First-principles data

bixbyite In2O3 [Ia-3] | r2SCAN | energy separation between the two highest valence bands: 0.00 eV
Ba₂TmInSe₅ [Cmc2₁] | r2SCAN+rVV10 | energy separation between the two highest valence bands: 0.01 eV
MoTeSe [P6₃mc] | r2SCAN+rVV10 | energy separation between the two highest valence bands: 0.09 eV
K3ErBi2S6 [C2/m] | r2SCAN+rVV10 | energy separation between the two highest valence bands: 0.21 eV
Na₈As₂Se [C2/m] | r2SCAN+rVV10 | energy separation between the two highest valence bands: 0.11 eV
C6H4N2O7 [P21] | r2SCAN+rVV10 | energy separation between the two highest valence bands: 0.00 eV
Rb₃NdTm₂O₆ [C2/m] | r2SCAN | energy separation between the two highest valence bands: 0.00 eV
K3Dy2BiTe6 [C2/m] | r2SCAN+rVV10 | energy separation between the two highest valence bands: 0.00 eV
KTl₂PrI₆ [R3] | r2SCAN+rVV10 | energy separation between the two highest valence bands: 0.21 eV
C₂₀H₁₄F₄O₄ [P1̄] | r2SCAN+rVV10 | energy separation between the two highest valence bands: 0.05 eV
Zn₂GeSiAs₄ [I4̄] | r2SCAN | energy separation between the two highest valence bands: 0.01 eV
BaPd2S4 [P21/m] | r2SCAN | energy separation between the two highest valence bands: 0.07 eV